Calculated properties

Crystal	Space group	Functional	Result
monoclinic Sc₆TeSe₂S₃	C2/m, #12	r²SCAN	total DOS at the Fermi energy calculated with SOC 0.47 per eV per atom
orthorhombic Ga₂InCl₇	Pna2₁, #33	r2SCAN+rVV10	theoretical minimum direct energy gap 3.90 eV
trigonal N₂H₈ReF₆	P3̄m1, #164	r2SCAN+rVV10	theoretical energy gap 2.7 eV
rhombohedral Li₂TeI₆	R3̄, #148	r2SCAN+SOC	spin splitting of the valence band 0.00 meV; valence-band linear Rashba/Dresselhaus spin-splitting coefficient 0.00 eV Å; spin-splitting energy ΔE (CB) 0.00 meV; spin-splitting coefficient α for conduction electrons 0.00 eV Å
SrPH	P21/m	r2SCAN shifted to the HSE06 gap	theoretical absorption threshold measured from the band-gap energy 0.92 eV; direct absorption onset at α = 10 μm⁻¹ 2.62 eV; direct optical absorption coefficient α at λ = 589 nm 0.20 per μm; ideal PCE at 0.5 μm absorber thickness (direct transitions only) 10.3 %
orthorhombic Rh₂NiFe₃	Cmmm, #65	r²SCAN	total magnetic moment per atom 2.1 Bohr magnetons per atom
AuGeF6	P-1	r2SCAN+rVV10	shear elastic modulus 14.1 GPa; modulus of elasticity 37.2 GPa; Poisson's ratio ν 0.32; crystal density 6.20 g/cm^3; B 30.3 GPa; Ranganathan–Ostoja-Starzewski anisotropy index 14
monoclinic TaCs₂I₄Cl₂	C2/m, #12	r2SCAN+rVV10	total magnetic moment per atom 0.0 Bohr magnetons per atom